[BEEF-vdW] Sr3Rh7Cu2 [R-3m] (remark: doubtful: it includes the strain energy of another functional's geometry): ΔHf = -0.2 eV atom⁻¹
[TM] monoclinic SnAgGe2Te4 [#10] (remark: doubtful: it includes the strain energy of another functional's geometry): ΔHf = -0.1 eV atom⁻¹
[PET-OMat-S (machine-learned potential)] tetragonal V8N (vanadium nitride) [#136]: ΔHf = -0.3 eV atom⁻¹
[LAK] monoclinic Ge6Si5C3 [#8] (remark: doubtful: it includes the strain energy of another functional's geometry): ΔHf = 0.4 eV atom⁻¹